DFT results

Ru(DMPD)(EtCp)/O₂ thermal ALD process for Ru on Ru(0001), doses: 10 Pa for 2 s then 100 Pa for 10 s, with 5 s purges, dmpd: 2,4-dimethylpentadienyl | a mean-field microkinetic model on r2SCAN+rVV10//rev-vdW-DF2 (worse than guessing on published processes) (remark: this model missed its lab check; the model has no sink for the precursor's carbon, so any that stays limits growth; self-limited growth, with solid RuO2 favoured) | net Ru growth per cycle (300 °C) 1.3 atoms/nm²